Computed values

When a single Cu adatom on a single pseudomorphic layer of Ag on Pt(111) is calculated with PBEsol (remark: the same calculation in r2SCAN+rVV10 missed its lab check on metal adatoms; the added element's arrangement is assumed), the ΔE_ads from the free atom (negative = exothermic) is -2.901 eV.